Task: estimate the r²SCAN+rVV10 result for a Bi dopant on a Te site (site 4 of 4) in Pb4SnSTe4 (space group Cm) (substituted fraction x = 1/12).
Answer: substitution energy E_sub 1.43 eV

Q: What does PBEsol give for a P dopant on a Se site (site 2 of 2) in Cd2Zn2SSe3 (space group Amm2) (substituted fraction x = 1/12)?
A: The substitution energy E_sub is 1.93 eV.

Task: estimate the PBEsol result for a N dopant on an O site (site 1 of 8) in Ti2TaNbO8 (space group Cm) (substituted fraction x = 1/32).
Answer: substitution energy E_sub 2.25 eV

Task: estimate the HSE06 result for In substituting for Ga in GaAl3P2Sb2 (space group Amm2) (1 in 4) (remark: doubtful: it includes the strain energy of another functional's geometry).
Answer: substitution energy E_sub 0.23 eV

Task: estimate the PBEsol result for a Zr dopant on a Sc site in MgSc2Co (space group P4/mmm) (substituted fraction x = 1/16).
Answer: substitution energy E_sub 0.36 eV

Q: What does LDA give for a Cd dopant on an Ag site in Sr4PtAg (space group P4/mmm) (substituted fraction x = 1/4) (remark: doubtful: it includes the strain energy of another functional's geometry)?
A: The substitution energy E_sub is 0.13 eV.

Q: What does HSE06 give for a Cu dopant on a Cd site (site 1 of 2) in Cd2Zn2Se3Te (space group R3m) (substituted fraction x = 1/8) (remark: doubtful: it includes the strain energy of another functional's geometry)?
A: The substitution energy E_sub is 1.76 eV.

Q: What does r²SCAN give for Se substituting for I in Cs2ScTlI6 (space group R-3) (1 in 18)?
A: The substitution energy E_sub is 1.58 eV.